First-principles data

crystal, space group, system, functional, remark, result
amorphous La2Hf2O7 with one added Ir atom, -, mean over cells' lowest sites, PBEsol on r²SCAN geometries, not checked against measurements; a learned potential made the glass, transition level above valence band (+3/+2) 0.87 eV; transition level above valence band (+2/+1) 1.21 eV; transition level above valence band (+1/-1) 2.09 eV
zircon-type HfO4Si, -, "nearest-neighbor P_{Si}–P_{Si} pair, in its lowest form at each charge", HSE06, the pair may not be bound; not checked against measurements, transition level above valence band (0/-2) 6.03 eV; pressure coefficient of the transition level's height above the valence band (0/-2) 19 meV/GPa; pressure coefficient of the transition level's depth below the conduction band (0/-2) 5 meV/GPa
monoclinic ordered Ga0.125Al0.875N, #8, "Re_{Al}, an ordered alloy, on the 4b site with 4 N neighbours at a mean 1.89 Å", r²SCAN with HSE06 band edges, "spin-orbit coupling matters here, and is left out; less sure for a partly filled d or f shell; an unsure finite-size correction; the host's gap may be too narrow", transition level above valence band (+3/+2) 0.71 eV; transition level below conduction band (+3/+2) 4.52 eV
Si2N2O, Cmc21, "B on Si's site next to a vacancy of N, in its lowest form at each charge", DD-r²SCAN, the pair may not be bound; its two charges lie on unlike sites or axes; not checked against measurements, transition level above valence band (0/-2) 6.34 eV; pressure coefficient of the transition level's height above the valence band (0/-2) 46 meV/GPa; pressure coefficient of the transition level's depth below the conduction band (0/-2) 17 meV/GPa